Compound, Symmetry, System, Functional, Result, experimental value
SrCuGa₂Sn, "Imm2, no. 44", -, HISS, "near-Fermi-level density of states (DOS, window half-width ≈ 0.2 eV) 0.299 states/eV per atom", -
BaMgF₂, "R3̄m, no. 166", -, LDA, "near-Fermi-level density of states (DOS, window half-width ≈ 0.2 eV) 0.115 states/eV per atom; polycrystalline shear modulus in the Voigt-Reuss-Hill approximation 17.64 GPa; Young's modulus (Voigt–Reuss–Hill average) 47.56 GPa; elastic tensor component C11 81.77 GPa; elastic tensor component C12 45.36 GPa; elastic tensor component C13 37.19 GPa", -
Y₂BiO₂, "I4/mmm, no. 139", ε_biax = -2.4% in the (100) plane, r2SCAN, "near-Fermi-level density of states (DOS, window half-width ≈ 0.2 eV) 0.121 states/eV per atom; ⟨σ∥⟩ (tension positive) -2.753 GPa", -
fcc copper, -, under uniaxial strain of -1% in the [110] direction, LDA, "near-Fermi-level density of states (DOS, window half-width ≈ 0.2 eV) 0.276 states/eV per atom; ⟨vF⟩ 11.56 10⁵ m/s; free-carrier plasma energy averaged over all directions 9.518 eV; ρ × λ (directional average) 6.325 10⁻¹⁶ Ω m²; E_strained − E_unstrained 0.624 meV per atom; longitudinal stress in uniaxial tension (+) or compression (−) -2.051 GPa", unstrained Cu (Fm-3m): plasma energy = 9.04 eV (unscreened Drude value)
HfTaWMo, "Cmm2, no. 35", -, AM05, "near-Fermi-level density of states (DOS, window half-width ≈ 0.2 eV) 0.979 states/eV per atom; ⟨vF⟩ 4.451 10⁵ m/s", -
CaYIr4, F-43m, "+3% biaxial strain in the (001) plane, other dimensions held", HSE06, "near-Fermi-level density of states (DOS, window half-width ≈ 0.2 eV) 0.694 states/eV per atom; E_strained − E_unstrained 40.25 meV per atom; ⟨σ∥⟩ (tension positive) 11.30 GPa", -
Sc₃Au, "Pm3̄n, no. 223", -, PBEsol+SOC, "near-Fermi-level density of states (DOS, window half-width ≈ 0.2 eV) 1.556 states/eV per atom", -
TiAu2, I4/mmm, -1.2% biaxial strain in the (100) plane, mBEEF, "near-Fermi-level density of states (DOS, window half-width ≈ 0.2 eV) 0.462 states/eV per atom; ⟨vF⟩ 3.010 10⁵ m/s; spin polarization around the Fermi energy 45.98 %; max. atomic spin moment ms 0.419 μB", -
Zr5Zn, P-62m, +2.25% shear strain between [1-100] and [11-20], HISS, "near-Fermi-level density of states (DOS, window half-width ≈ 0.2 eV) 0.497 states/eV per atom; E_strained − E_unstrained 2.027 meV per atom; shear stress τ 1.302 GPa", -
PbTaO₃, "Pm3̄m, no. 221", -, HSE06, "near-Fermi-level density of states (DOS, window half-width ≈ 0.2 eV) 0.390 states/eV per atom", -
yttrium diboride (YB₂), "I4/mmm, no. 139", at the lattice parameters of YC₂, LDA, "near-Fermi-level density of states (DOS, window half-width ≈ 0.2 eV) 0.436 states/eV per atom; ⟨vF⟩ 6.175 10⁵ m/s", -
Ti4AlSiC2, P-6m2, -, HSE06, "near-Fermi-level density of states (DOS, window half-width ≈ 0.2 eV) 0.293 states/eV per atom", -
Ta₂WVC₄, "Amm2, no. 38", -, BEEF-vdW, "near-Fermi-level density of states (DOS, window half-width ≈ 0.2 eV) 0.732 states/eV per atom", -
Sr2PtCoSi2, P-4m2, -, AM05, "near-Fermi-level density of states (DOS, window half-width ≈ 0.2 eV) 0.555 states/eV per atom", -
SrMn₂H₆, "P6/mmm, no. 191", -, PBEsol, "near-Fermi-level density of states (DOS, window half-width ≈ 0.2 eV) 0.403 states/eV per atom; spin polarization around the Fermi energy -58.65 %; polycrystalline shear modulus in the Voigt-Reuss-Hill approximation 31.28 GPa; Young's modulus (Voigt–Reuss–Hill average) 79.27 GPa; max. atomic spin moment ms 2.618 μB; Hill-averaged Poisson ratio 0.267", -
D022 VNi₃, -, +3.38% [100]/[001] shear strain, SG4, "near-Fermi-level density of states (DOS, window half-width ≈ 0.2 eV) 0.661 states/eV per atom; ⟨vF⟩ 2.725 10⁵ m/s; E_strained − E_unstrained 5.953 meV per atom; shear stress τ 5.201 GPa", -